Simulation summary

| Crystal | System | Method | Remark | Coadsorption energy E_coads of both reactant molecules (negative = bound) [eV] | Overall reaction energy (isolated reactants to isolated products) [eV] | E(adsorbed products) − E(separated reactants) [eV] | Energy cost of releasing both volatile products from the surface into the gas phase [eV] |
|---|---|---|---|---|---|---|---|
| β-Si3N4(0001) with 6.0 F and 6.0 NH per nm² | etch step (*N)SiF3 + HF(g) + H2O(g) → *NH + H2O(g) + SiF4(g) (HF breaking the last Si-N back bond, with H2O as the proton's relay; once the site has reacted with 2 HF), 1.50 nm² cell | r2SCAN+rVV10 | not checked against measurements | -1.13 | -0.77 | -1.61 | 0.84 |
| amorphous SiO₂ with a free OH density of 1.4 nm⁻² | etch step (*O)Si(OH)3 + H2O(g) + H2O(g) → *OH + H2O(g) + Si(OH)4(g) (H2O breaking the last Si-O back bond, with a second H2O as the proton's relay; once the site has reacted with 2 H2O), initial d(Si-O) = 1.62, 1.62, 1.63, 1.64 Å at the reacting Si, 1.64 Å bond broken, cell area 1.45 nm² | rev-vdW-DF2//r2SCAN+rVV10 | not checked against measurements; one patch of a glass that a learned potential made; one site of one small amorphous model; the surface is metastable, as it has a lower form | -1.19 | 0.87 | -0.78 | 1.66 |